Simulation summary

TiSi2O6 with an amorphous structure, reaction Ti-O + H2O → Ti-OH + H-O of one molecule with one Ti-O bond, single site picked for low TS energy, d(Ti–O) = 1.75 Å, attacked Ti coordination 4 O, leaving O coordination 2 Ti, ∠Ti–O–Ti = 99°, results for the product by r2SCAN+rVV10 (remark: a learned potential made the glass; other bonds change too; the attacked bond doesn't fully break) -> Bader effective charge of the Ti being attacked 2.30 e, q_Bader(leaving O) -1.27 e, Bader charge on the O atom of the molecule -1.25 e, QTAIM charge of the transferred H atom 0.65 e